First-principles data

formula & case & theory & remark & net Mo gain per ALD cycle at a substrate temperature of 300 °C [atoms/nm²] \\
\hline
thermal ALD of Mo on Mo(321) from Mo(CH2CHCH2)Cp(CO)2, then O2 & doses: 10 Pa for 2 s then 100 Pa for 10 s, with 5 s purges & a mean-field microkinetic model on RPBE//rev-vdW-DF2 (worse than guessing on published processes) & this model missed its lab check; every site acts as a step edge in the model; the precursor already loosens a ligand as it lands; the model has no sink for the precursor's carbon, so any that stays limits growth; saturation is unsure, as dense layers rebuild the surface; self-limited growth; the outcome rests on a by-product's vapour pressure, which is very unsure & 1.7 \\